Computed values

| Formula | Space group | Theory | Result |
|---|---|---|---|
| Ca₆ZnIn₅ | Cmmm | DFT-r2SCAN | Ca 3d projected DOS at the Fermi level (states/eV per Ca atom) 0.34; Zn 3d projected DOS at the Fermi level (states/eV per Zn atom) 0.005; In 5s projected DOS at the Fermi level (states/eV per In atom) 0.038; In 5p projected DOS at the Fermi level (states/eV per In atom) 0.49 |
| U₂Pt₂In | P4/mbm | DFT-r2SCAN | U 6d projected DOS at the Fermi level (states/eV per U atom) 0.59; U 5f projected DOS at the Fermi level (states/eV per U atom) 1.44; Pt 5d projected DOS at the Fermi level (states/eV per Pt atom) 0.16; In 5s projected DOS at the Fermi level (states/eV per In atom) 0.021; In 5p projected DOS at the Fermi level (states/eV per In atom) 0.37 |
| EuRuB | P4/nmm | r2SCAN+rVV10 | Eu 5d projected DOS at the Fermi level (states/eV per Eu atom) 0.37; Eu 4f projected DOS at the Fermi level (states/eV per Eu atom) 0.57; Ru 4d projected DOS at the Fermi level (states/eV per Ru atom) 0.72; B 2p projected DOS at the Fermi level (states/eV per B atom) 0.16 |
| ThCuIn | F4̄3m | DFT-r2SCAN | Th 6d projected DOS at the Fermi level (states/eV per Th atom) 0.077; Th 5f projected DOS at the Fermi level (states/eV per Th atom) 0.045; Cu 3d projected DOS at the Fermi level (states/eV per Cu atom) 0.015; In 5s projected DOS at the Fermi level (states/eV per In atom) 0.001; In 5p projected DOS at the Fermi level (states/eV per In atom) 0.14 |
| La₈MgAl₇O₂₄ | Pm3̄m | DFT-r2SCAN | La 5d projected DOS at the Fermi level (states/eV per La atom) 0.038; La 4f projected DOS at the Fermi level (states/eV per La atom) 0.035; Al 3p projected DOS at the Fermi level (states/eV per Al atom) 0.003; O 2p projected DOS at the Fermi level (states/eV per O atom) 0.54 |
| Ta₄Mn₅Al | P4/mmm | DFT-r2SCAN | Ta 5d projected DOS at the Fermi level (states/eV per Ta atom) 0.23; Mn 3d projected DOS at the Fermi level (states/eV per Mn atom) 0.24; Al 3p projected DOS at the Fermi level (states/eV per Al atom) 0.17 |
| Cu₃Zn₂ | R3̄m | DFT-r2SCAN | Cu 3d projected DOS at the Fermi level (states/eV per Cu atom) 0.088; Zn 3d projected DOS at the Fermi level (states/eV per Zn atom) 0.007 |
| Y₂ScPdGa₃Ge₂ | Amm2 | DFT-r2SCAN | Ge 4p projected DOS at the Fermi level (states/eV per Ge atom) 0.17 |
| Mn₇C₃ | Pnma | DFT-r2SCAN | Mn 3d projected DOS at the Fermi level (states/eV per Mn atom) 0.61; C 2p projected DOS at the Fermi level (states/eV per C atom) 0.16 |
| paramontroseite vanadium dioxide | - | r2SCAN+U | V 3d projected DOS at the Fermi level (states/eV per V atom) 0.15; O 2p projected DOS at the Fermi level (states/eV per O atom) 0.030 |
| YPo | Fm3̄m | r2SCAN+rVV10 | Y 4d projected DOS at the Fermi level (states/eV per Y atom) 1.11; Po 6p projected DOS at the Fermi level (states/eV per Po atom) 0.081 |
| Y₅MgGa₄ | P4/mmm | DFT-r2SCAN | Y 4d projected DOS at the Fermi level (states/eV per Y atom) 0.64; Ga 4s projected DOS at the Fermi level (states/eV per Ga atom) 0.047; Ga 4p projected DOS at the Fermi level (states/eV per Ga atom) 0.22 |
| ZnGaSn₂ | R3m | DFT-r2SCAN | Zn 3d projected DOS at the Fermi level (states/eV per Zn atom) 0.009; Ga 4s projected DOS at the Fermi level (states/eV per Ga atom) 0.081; Ga 4p projected DOS at the Fermi level (states/eV per Ga atom) 0.20; Sn 5s projected DOS at the Fermi level (states/eV per Sn atom) 0.047; Sn 5p projected DOS at the Fermi level (states/eV per Sn atom) 0.32 |
| Y₃Ir₂PtIn₂Sn | Amm2 | DFT-r2SCAN | Y 4d projected DOS at the Fermi level (states/eV per Y atom) 0.80; Ir 5d projected DOS at the Fermi level (states/eV per Ir atom) 0.52; Pt 5d projected DOS at the Fermi level (states/eV per Pt atom) 0.24; In 5s projected DOS at the Fermi level (states/eV per In atom) 0.038; In 5p projected DOS at the Fermi level (states/eV per In atom) 0.69; Sn 5s projected DOS at the Fermi level (states/eV per Sn atom) 0.035 |
| Fe₂CuGe₂ | Pmma | DFT-r2SCAN | Fe 3d projected DOS at the Fermi level (states/eV per Fe atom) 0.49; Cu 3d projected DOS at the Fermi level (states/eV per Cu atom) 0.049; Ge 4s projected DOS at the Fermi level (states/eV per Ge atom) 0.006; Ge 4p projected DOS at the Fermi level (states/eV per Ge atom) 0.13 |
| ordered Hf₀.₇Zr₀.₃ | Immm | DFT-r2SCAN | Hf 5d projected DOS at the Fermi level (states/eV per Hf atom) 0.94; Zr 4d projected DOS at the Fermi level (states/eV per Zr atom) 0.88 |